Simulation summary

Compound	Symmetry	Method	Remark	Bulk modulus B0 [GPa]
Zn3Hg2Se4Te	R3m, No. 160	BEEF-vdW	-	43
ordered Ga0.8Al0.2P	I-4m2, No. 119	DFT (PBEsol)	-	85
TiMg2GeO6	R3, No. 146	r2SCAN meta-GGA	-	185
AuBa	P63/mmc, No. 194	DFT (PBEsol)	-	40
CoMgSb	F-43m, No. 216	HISS	-	104
Cr3TiN4	Pm-3m, No. 221	DFT (PBEsol)	not the ground state	270
FeNi2HgN	P4/mmm	DFT (PBEsol)	-	207
LiLuCaS3	C2/m, No. 12	DFT (PBEsol)	-	64
GaCoGe	F-43m, No. 216	SevenNet-l3i5 (machine-learned potential)	-	109
Cu4P	I4/m, No. 87	DFT (PBEsol)	-	157
Al4PAs3	P3m1	GFN1-xTB (tight binding)	-	68
Hf6SeS5	P-62m	PET-MAD-S 1.6 (machine-learned potential)	-	156
Pd3TeS2Se3	P3m1, No. 156	rVV10	-	62
In8AuCu3	Pm-3m, No. 221	PET-OMAD-S (machine-learned potential)	-	66
HgCdCuAs2O8	P1, No. 1	DFT (PBEsol)	-	58
BiSbSe3	P2/m	rVV10	-	39
ScAgS2	P-4m2, No. 115	DFT (PBEsol)	-	65
ZnLiBa4	P4/mmm, No. 123	HSE06 hybrid DFT	-	11
SnAg2Au3	R32, No. 155	DFT (PBEsol)	-	132
TaW2Ru	C2/m	DFT (PBEsol)	-	293
BaMg3La2	P4/mmm	MACE-MPA-0 (machine-learned potential)	-	30
Lu3Ba	P4/mmm, No. 123	DFT (PBEsol)	-	30
Rb2CsPF6	R3, No. 146	SevenNet-0 (machine-learned potential)	-	20
Al6CuRh	Fm-3m, No. 225	PET-OMAD-S (machine-learned potential)	-	126
RuNbAs	F-43m, No. 216	PET-OMat-S+D3(BJ) (machine-learned potential)	-	186
AgBa2O3	Immm, No. 71	HSE06 hybrid DFT	-	84
GaAlMn2LaC	P4mm, No. 99	DFT (PBEsol)	-	143
ZnCuRuV	F-43m, No. 216	MACE-MPA-0 (machine-learned potential)	doubtful: the cell is unstable against strain in DFT	167
AlCuScLi	F-43m, No. 216	rev-vdW-DF2	-	80
SnPbGe2	P-4m2	DFT (PBEsol)	-	46
Zn3CdTeS3	Amm2, No. 38	DFT (PBEsol)	-	62
Sr6SnSiO2	Fm-3m	optPBE-vdW	-	48